We ran r²SCAN+rVV10 on the reaction InCp → C5H4In* + H* (by C-H scission, on the surface's metal atoms; InCp = (cyclopentadienyl)indium) on TiN(100) (clean surface) (surface cell area 1.16 nm²) (remark: its electronic state is in doubt) and found that its Bader atomic charge of the Ti atom taking part in the reaction, at the transition state is 1.89 e, its Bader atomic charge of the C atom taking part in the reaction, at the transition state is -0.40 e and its Bader atomic charge of the H atom taking part in the reaction, at the transition state is -0.23 e.

When the reaction C4H12NSi* + H2 → C4H13NSi + H* at a full inhibitor layer of bis(dimethylamino)dimethylsilane (bound by SiMe2(NMe2)2 + H* → SiC4H12N* + C2H7N; 2.0 per nm²) on amorphous TiO2 with 4.1 OH per nm² (1.46 nm² cell) is calculated with r²SCAN+rVV10 (remark: one patch of a glass that a learned potential made; the saddle covers only part of the step), the Bader atomic charge of the Ti atom taking part in the reaction, at the transition state is 2.35 e, the Bader atomic charge of the O atom taking part in the reaction, at the transition state is -1.40 e, the Bader atomic charge of the Si atom taking part in the reaction, at the transition state is 3.00 e and the Bader atomic charge of the N atom taking part in the reaction, at the transition state is -1.39 e.

We ran r²SCAN+rVV10 on the reaction Mo(cht)(CO)3 → Mo(cht)(CO)2* + CO* (Mo(cht)(CO)3 = tricarbonyl(cycloheptatriene)molybdenum) on bare TiSi2(001) in the C54 phase (surface cell area 1.57 nm²) (remark: a structure isn't fully relaxed; other bonds change too; the slab has a lower form) and found that its Bader atomic charge of the Ti atom taking part in the reaction, at the transition state is 1.29 e, its Bader atomic charge of the Mo atom taking part in the reaction, at the transition state is 1.02 e and its Bader atomic charge of the C atom taking part in the reaction, at the transition state is 0.68 e.